Computed values

According to r2SCAN, 2H-BaCoO$_{3}$ (#194) has an increase in the magnetic moments when the cell volume grows by 1% of 0.07 %.